Simulation summary

| Crystal | Symmetry | Case | Functional | Electronic density of states near the Fermi level (within about 0.2 eV) [states/eV per atom] |
|---|---|---|---|---|
| MoB | I41/amd | +2% uniaxial strain along [001] | r2SCAN+rVV10+SOC | 0.322 |